{"formula": "α-Gd2S3", "xc": "DFT (r2SCAN)", "ΔE_f [eV atom⁻¹]": -2.35}
{"formula": "tetragonal Sr2Mg2GeSi", "sg": "P4mm", "xc": "DFT (r2SCAN)", "ΔE_f [eV atom⁻¹]": -0.56}
{"formula": "trigonal Ba3NpZr2O9", "sg": "P-3m1", "xc": "DFT (r2SCAN)", "ΔE_f [eV atom⁻¹]": -3.52}
{"formula": "monoclinic Ac4N2Te2Se", "sg": "C2/m", "xc": "r2SCAN+rVV10", "ΔE_f [eV atom⁻¹]": -1.93}
{"formula": "rhombohedral Sc4AgInAl2", "sg": "R-3m", "xc": "DFT (r2SCAN)", "ΔE_f [eV atom⁻¹]": -0.42}
{"formula": "orthorhombic FeBr2F2", "sg": "Cmmm", "xc": "r2SCAN+U+rVV10", "ΔE_f [eV atom⁻¹]": -1.44}
{"formula": "TlBiMnF6", "sg": "P-31c", "xc": "r2SCAN+U", "ΔE_f [eV atom⁻¹]": -2.51}
{"formula": "orthorhombic CuZr6N4", "sg": "Cmcm", "xc": "DFT (r2SCAN)", "ΔE_f [eV atom⁻¹]": -1.50}
{"formula": "monoclinic Rb2SmYSe4", "sg": "P2/m", "xc": "r2SCAN+rVV10", "ΔE_f [eV atom⁻¹]": -2.04}
{"formula": "tetragonal Y3CuZn2", "sg": "P4/mmm", "xc": "DFT (r2SCAN)", "ΔE_f [eV atom⁻¹]": -0.33}
{"formula": "alluaudite-type NaCu4(AsO4)3", "xc": "DFT (r2SCAN)", "ΔE_f [eV atom⁻¹]": -1.20}
{"formula": "NaTl2AlF6", "sg": "R-3m", "xc": "DFT (r2SCAN)", "ΔE_f [eV atom⁻¹]": -2.97}